Q: What does r²SCAN+rVV10 give for a surface O atom (bonded to 2 Hf, and to Si of the adsorbate; level with the adsorbate-free surface's top heavy atom) beside reacted Si2H6 (split into H5Si2 (on Hf and O) and H (on Hf)) on clean m-HfO2(001) (adsorption density 0.95 nm⁻²) (remark: the surface is metastable, as it has a lower form; other products may be lower)?
A: The d_min(O–Hf) is 2.09 Å, the maximum bond distance r_max(O–Hf) is 2.29 Å and the d(O–Si_ads) is 1.65 Å.